Simulation summary

Co2CuAl2 (R3m) was studied in PET-OMat-S (machine-learned potential), where its volume equals 12.8 Å³/atom. Within DFT-LDA, TlGaSeTe (P-6m2) is found to have a volume of 29.3 Å³/atom. HgZnGaAs2 (P2/m) was studied in DFT (PBE), where its volume equals 22.2 Å³/atom. Within r2SCAN meta-GGA, Ti2CuAl (Cmmm) (uniaxial [100] strain of +3.6%) is found to have a volume of 15.2 Å³/atom.